According to HSE06, Sr2CePtO6 (C2/m) has a computed minimum vertical gap between the valence and conduction bands of 3.33 eV.
At the r2SCAN level, orthorhombic LiNi3O4 (Immm) shows a formation energy of -1.36 eV atom⁻¹.
According to PBE, orthorhombic Sm2Ni2Zn (Immm) has a formation energy of -0.41 eV atom⁻¹.
At the r2SCAN level, tetragonal BaCo2S2 (I4/mmm) shows a formation energy of -0.96 eV atom⁻¹.
According to HSE06, tetragonal NaCuTe (P4/nmm) has a computed minimum vertical gap between the valence and conduction bands of 1.74 eV.
According to r2SCAN, orthorhombic Tl2Pd3Se4 (Fmmm) has a magnetic moment of 0.00 Bohr magnetons per atom.
At the r2SCAN level, Zr3Ru4SnTe2 (P3m1) shows an elastic shear modulus of 78 GPa and a Young's modulus of 201 GPa.
According to r2SCAN, NaCu3HfSe4 (P-43m) has a magnetic moment of 0.00 Bohr magnetons per atom.
At the r2SCAN+rVV10 level, CsNaBiSb (P212121) shows a magnetic moment of 0.00 Bohr magnetons per atom.
At the r2SCAN level, cubic Fe5Co8Ge3 (Pm-3m) shows a largest site-resolved magnetic moment of 3.19 Bohr magnetons, a magnetization of 1.75 T, an absolute value of the spin polarization at E_F of 65 % and a FM stabilisation energy against the most favourable competing order of 124.4 meV per magnetic atom.
According to r2SCAN, orthorhombic NaTa2NbO6 (Immm) (spin polarization neglected) has a density ρ of 8.02 g/cm3, an energy of cohesion of 6.84 eV atom⁻¹ and a density of states at the Fermi level of 0.054 per eV per atom.
At the HSE06 level, LaScOSe2 (P21/m) shows a computed electronic band gap of 2.29 eV.
At the HSE06 level, monoclinic K2MnPdF6 (P2_1/c) shows a computed minimum vertical gap between the valence and conduction bands of 3.05 eV, a density ρ of 3.88 g/cm3 and an energy above the lowest-energy combination of other phases of 45 meV atom⁻¹.
According to r2SCAN+U, monoclinic CaFeF6 (Cc) has an atomic volume of 13.8 A^3/atom.
At the r2SCAN level, cubic Cs2PbSnF6 (Fm-3m) shows a computed electronic band gap of 2.35 eV.
At the PBE level, rock-salt LaO (Fm-3m) shows a formation energy of -2.82 eV atom⁻¹.